Simulation summary

Task: estimate the r²SCAN+U result for Cu2Ta4O11 (space group C2/c, #15).
Answer: BTE-calculated LTC along the a axis at 300 K using r2SCAN+U 1.23 W/(m K), κ_lat,b (300 K, BTE, r²SCAN+U) 1.28 W/(m K), c-axis lattice thermal conductivity at 300 K from the Boltzmann transport equation with r2SCAN+U 1.97 W/(m K), lattice thermal conductivity along the most conductive direction at 300 K (BTE, r2SCAN+U) 2.02 W/(m K), phonon mean free path at 50% cumulative lattice thermal conductivity at 300 K (BTE, r2SCAN+U) 2.2 nm and directionally averaged isotopically pure lattice thermal conductivity κ_lat at 300 K from the Boltzmann transport equation with r²SCAN+U 1.51 W/(m K)

Q: What does r²SCAN+U give for Mg3VO4 (space group P2/c, #13) (remark: without scattering by spins)?
A: The BTE-calculated LTC along the a axis at 300 K using r2SCAN+U is 25.89 W/(m K), the κ_lat,b (300 K, BTE, r²SCAN+U) is 20.84 W/(m K), the c-axis lattice thermal conductivity at 300 K from the Boltzmann transport equation with r2SCAN+U is 26.93 W/(m K), the lattice thermal conductivity along the most conductive direction at 300 K (BTE, r2SCAN+U) is 27.47 W/(m K) and the directionally averaged isotopically pure lattice thermal conductivity κ_lat at 300 K from the Boltzmann transport equation with r²SCAN+U is 25.26 W/(m K).